hexagonal SiC (4H, P6₃mc) with 1.3×10²¹ Zn atoms/cm³ occupying 2.78% of the C positions (uncharged dopants in a regular array, each on a hexagonal site next to 4 silicon atoms, r2SCAN lattice as before doping, 3m symmetry at the dopant, SOC ignored) was studied in r²SCAN (remark: not checked against measurements; another form is close in energy, and other methods may prefer it), where its calculated first moment of the second-lowest in-gap impurity band, measured from the VBM equals 1.51 eV, its calculated second-lowest gap impurity band minimum relative to the VBM equals 1.31 eV, its calculated upper band edge of the 2nd-lowest gap impurity band above the VB edge equals 2.19 eV, its occupation of the second in-gap impurity band counted up from the lowest equals 81 %, its Zn projection of the second impurity band up from the bottom of the gap equals 28 % and its share on Zn's neighbours of the second-lowest impurity band in the gap equals 29 %.

Ru-doped 2H-MoSe$_{2}$ (P63/mmc) with 4.17% of Mo sites substituted (6.7×10²⁰ cm⁻³) (bulk layered crystal, periodic neutral dopants, undoped r2SCAN+rVV10 lattice, site symmetry mm2, no SOC) was studied in TASK on r2SCAN+rVV10 geometries (remark: not checked against measurements; another form is close in energy, and other methods may prefer it), where its calculated first moment of the second-lowest in-gap impurity band, measured from the VBM equals 1.11 eV, its calculated second-lowest gap impurity band minimum relative to the VBM equals 0.99 eV, its calculated upper band edge of the 2nd-lowest gap impurity band above the VB edge equals 1.18 eV, its occupation of the second in-gap impurity band counted up from the lowest equals 0.0 %, its Ru projection of the second impurity band up from the bottom of the gap equals 24 % and its share on Ru's neighbours of the second-lowest impurity band in the gap equals 12 %.